Simulation summary

At the HSE06 level, tetragonal Rb₄TlBr₅ (I4) (remark: doubtful) shows a reciprocal of the direction-averaged inverse hole effective mass of 1.169 mₑ. At the r²SCAN+D3(BJ) level, monoclinic InGaSe₂I₂ (Cm) shows a reciprocal of the direction-averaged inverse hole effective mass of 0.587 mₑ. According to r2SCAN, LaGaOTe2 (Pca21) has a reciprocal of the direction-averaged inverse hole effective mass of 0.546 mₑ. According to LDA, monoclinic KSnFI₂ (P2₁/m) has a reciprocal of the direction-averaged inverse hole effective mass of 0.828 mₑ. According to r²SCAN+D3(BJ), monoclinic In₄AlGaP₂As₄ (Cm) has a reciprocal of the direction-averaged inverse hole effective mass of 0.142 mₑ and an energy relative to the composition-weighted average of In₂AlPAs₂ and In₂GaPAs₂ in their P3m1 forms of 0.750 meV per atom. According to HSE06, Pb5S3Se2 (Immm) (remark: doubtful) has a reciprocal of the direction-averaged inverse hole effective mass of 0.123 mₑ. According to HISS, orthorhombic AgAuC₂N₂S₂ (Pmn2₁) has a reciprocal of the direction-averaged inverse hole effective mass of 0.536 mₑ and a Γ-point frequency of the computational cell's topmost phonon branch of 2337 cm^-1. According to PBEsol, tetragonal Fr₂LiScBr₂Cl₄ (I4/mmm) has a reciprocal of the direction-averaged inverse hole effective mass of 1.193 mₑ, a VRH shear modulus G of 11.00 GPa, an isotropic Young's modulus in the Voigt–Reuss–Hill (VRH) scheme of 28.32 GPa, a stiffness matrix element C11 of 43.71 GPa and a stiffness matrix element C12 of 6.06 GPa. At the r2SCAN level, Zr2SnGeO8 (Cmmm) shows a reciprocal of the direction-averaged inverse hole effective mass of 1.779 mₑ, a VRH shear modulus G of 107.5 GPa, an isotropic Young's modulus in the Voigt–Reuss–Hill (VRH) scheme of 277.0 GPa, a Poisson's ratio ν_H in the Hill approximation of 0.288 and a longitudinal acoustic velocity (polycrystalline average) of 7.849 km s⁻¹. According to r²SCAN-L, cubic Ba₂LuFeO₆ (Fm3̄m) (remark: not the ground state; doubtful) has a reciprocal of the direction-averaged inverse hole effective mass of 1.810 mₑ. According to HSEsol, monoclinic K₂LiF₃ (C2/c) (remark: doubtful) has a reciprocal of the direction-averaged inverse hole effective mass of 2.476 mₑ. At the r²SCAN+D3(BJ) level, monoclinic YLuGe₂O₇ (C2) shows a reciprocal of the direction-averaged inverse hole effective mass of 2.155 mₑ. According to PBEsol, RbCdAsF6 (P312) (remark: doubtful) has a reciprocal of the direction-averaged inverse hole effective mass of 6.097 mₑ. According to PBEsol, monoclinic K₂HgBr₃Cl (Cm) (remark: doubtful) has a reciprocal of the direction-averaged inverse hole effective mass of 1.275 mₑ. At the r2SCAN level, tetragonal MgY₂SiN₄ (I4̄2m) shows a reciprocal of the direction-averaged inverse hole effective mass of 1.556 mₑ. According to TASK, rhombohedral MgY₂HfO₆ (R3̄) has a reciprocal of the direction-averaged inverse hole effective mass of 1.163 mₑ. According to SG4, tetragonal BeAgAuGeS₄ (I4̄) has a reciprocal of the direction-averaged inverse hole effective mass of 0.228 mₑ. At the r2SCAN level, monoclinic Cd₃SSeTe (Cm) (remark: doubtful) shows a reciprocal of the direction-averaged inverse hole effective mass of 0.255 mₑ. According to HLE16, CaLa2SnO6 (R3) (remark: doubtful) has a reciprocal of the direction-averaged inverse hole effective mass of 2.105 mₑ. According to r²SCAN+SOC, Zn2SeTe (P3m1) has a reciprocal of the direction-averaged inverse hole effective mass of 0.259 mₑ. At the LDA level, monoclinic Zn₆S₃TeSe₂ (C2) shows a reciprocal of the direction-averaged inverse hole effective mass of 0.274 mₑ. At the r²SCAN+D3(BJ) level, AlYO3 (P21/m) (remark: doubtful) shows a reciprocal of the direction-averaged inverse hole effective mass of 1.321 mₑ. At the rev-vdW-DF2+U+SOC level, hexagonal LuHBr₂ (P6₃/mmc) shows a reciprocal of the direction-averaged inverse hole effective mass of 1.002 mₑ. At the optB88-vdW level, RbCdYBr3Cl3 (P1) (remark: doubtful: it relaxed to a cell whose proportions differ from the given one's by over 8%) shows a reciprocal of the direction-averaged inverse hole effective mass of 2.774 mₑ and a Γ-point frequency of the computational cell's topmost phonon branch of 261.5 cm^-1.